SnPbLa2O6 in R-3, No. 148 by GGA-PBE => calculated minimum direct energy gap 2.999 eV